First-principles data

r²SCAN+rVV10 gives the (110) facet of Au₃La₃Sb₄ (#220) (terminated by half a layer of Sb, with LaAu beneath, from the bulk band edges) an ionization potential of 4.85 eV.

HSE06 gives the (100) facet of cesium tetrachlorogallate (#62) (Cl-terminated, with Cs beneath, from the bulk band edges) an ionization potential of 8.04 eV.

HSE06 predicts that the (100) facet of AsRuSb (#31) (AsRuSb-terminated, with AsRuSb beneath, from the bulk band edges) has an ionization potential of 4.64 eV.

HSE06 predicts that the (001) facet of Ag₂CdGeS₄ (#121) (terminated by half a layer of Ag, with 2 S beneath, from the bulk band edges) has an ionization potential of 5.71 eV.

r2SCAN gives the (101) facet of chalcopyrite cadmium germanium phosphide (#122) (terminated by half a layer of P, with Cd beneath, from the bulk band edges) an ionization potential of 4.85 eV.

HSE06 predicts that the (10-14) facet of zinc phosphorus triselenide (#148) (terminated by Se (out of ZnSe₂), with ZnSe (out of ZnSe₂) and P beneath, from the bulk band edges) has an ionization potential of 6.17 eV.

r²SCAN+rVV10 gives the (001) surface of SnS (Cmcm) (ending in SnS over SnS, from the bulk band edges) an ionization potential of 4.99 eV. In experiments on SnS (Pnma), the ionisation energy is 4.71 eV (single crystal, 300 K, XPS).

HSE06 gives the (001) facet of Cu₁₀Hg₃S₂₀Sn₅Zn₂ (#5) (S-terminated, with Cu, S, Sn, S, Cu, S, Hg, S, Cu and S beneath, from the bulk band edges) an ionization potential of 6.63 eV.